DFT results

[MACE-MPA-0+D3(BJ) (machine-learned potential)] wurtz-stannite CdAg₂GeS₄, Pb substituting for Ge (Pb_Ge), substitution level 1/4: energy of substitution = 1.33 eV
[r2SCAN] TiCoNiCu (F-43m), Pt substituting for Ni, 1 in 8: energy of substitution = -0.78 eV
[r²SCAN+D3(BJ)] ordered AlTe₀.₅Se₀.₅ (P3m1), Cd substituting for Al (Cd_Al) (site 2 of 4), substitution level 1/16 (remark: doubtful): energy of substitution = 0.81 eV
[r²SCAN+D3(BJ)] germanium disulfide (GeS₂) (P4₂/nmc), Mg substituting for Ge (Mg_Ge), substitution level 1/8 (remark: doubtful): energy of substitution = 0.08 eV
[HSE06] CdHg2ZnS4 (I-42m), B substituting for Zn, 1 in 4 (remark: doubtful: it includes the strain energy of another functional's geometry): energy of substitution = 2.79 eV
[r²SCAN+D3(BJ)-ATM] V₂MgO₄ (I4₁/amd), Na substituting for Mg (Na_Mg), substitution level 1/4 (remark: not the ground state): energy of substitution = 1.85 eV
[r2SCAN] Zn₈RuMg₃ (P3m1), Cu substituting for Mg (Cu_Mg) (next to 1 Mg, 3 Ru and 12 Zn), substitution level 1/9: energy of substitution = 1.04 eV
[optB88-vdW] GaAl2BAs4 (R3m), Sn substituting for Ga, 1 in 4 (remark: doubtful: it includes the strain energy of another functional's geometry): energy of substitution = 1.74 eV
[r²SCAN+SOC] Cu₄RbSe₃ (P4/mmm), Zn substituting for Cu (Zn_Cu), substitution level 1/16 (remark: doubtful: it includes the strain energy of another functional's geometry): energy of substitution = -0.71 eV
[rVV10] Mg3Sn2ZnO6 (Pm), N substituting for O (next to 1 Mg and 3 Sn), 1 in 24: energy of substitution = 4.26 eV
[PET-OMAD-S (machine-learned potential)] Zn₃Se₂Te (Imm2), As substituting for Se (As_Se), substitution level 1/10: energy of substitution = 1.57 eV
[r2SCAN] ScHf2Pt2 (P4/mbm), Ti substituting for Sc, 1 in 6: energy of substitution = 0.48 eV
[PBEsol] scheelite-type scandium vanadate (I4₁/a), Zn substituting for vanadium (Zn_V), substitution level 1/4: energy of substitution = 9.08 eV
[r2SCAN] chalcopyrite zinc tin arsenide, Ti substituting for Sn (Ti_Sn), substitution level 1/8: energy of substitution = -0.46 eV
[HSE06] Cr3Ge (Pm-3n), Al substituting for Cr, 1 in 24: energy of substitution = -0.42 eV
[optB88-vdW] iron monosilicide (FeSi) (Pm-3m), Ta substituting for Fe (Ta_Fe), substitution level 1/16 (remark: doubtful: it includes the strain energy of another functional's geometry): energy of substitution = 2.73 eV